[PBEsol] TlInS2-II, neutral Tl vacancy, 28 atoms per supercell: mean outward shift of the defect site's first shell of neighbours = 0.011 Å, largest shift of a host atom = 0.090 Å
[PBEsol] monoclinic ZrSnGeSiO8 (Pm) (remark: doubtful: the cell and its end members may not have kept one structure): energy of mixing from Sn2GeSiO8 and Zr2GeSiO8 in the Pm structure = 2.486 meV/atom
[PBEsol] monoclinic ordered Hf0.5Zr0.25Ti0.25O2 (Pm): lattice constant a = 5.326 Å, lattice constant b = 3.394 Å, lattice constant c = 7.575 Å, density = 7.817 g/cm³, mean distance to the nearest neighbour = 2.020 Å, β of the conventional cell = 104.5 °
[PBE] monoclinic ordered Zr0.5Ti0.5WC2(010) (C2/m), slab thickness = 4.7 Å: density of states within about 0.2 eV of the Fermi level = 0.507 states/eV per atom
[PBE] orthorhombic Ru2Pt(001) (Immm), slab thickness = 8.3 Å: work function = 4.27 eV
[rev-vdW-DF2] monoclinic CrPSe4 (C2/m), 2D sheet, 2-layer stack: work function = 5.38 eV
[PET-OMat-S (machine-learned potential)] low quartz (SiO2), (0001) surface, slab thickness = 7.3 Å: surface energy = 2.24 J/m² [measured: SiO2 (quartz, P3121): mean surface energy 0.78 J/m² (powder)]
[PBE] body-centered cubic Au(111), slab thickness = 7.5 Å: work function = 4.99 eV [measured: Au (fcc, Fm-3m): work function 5.31 eV ((111) face)]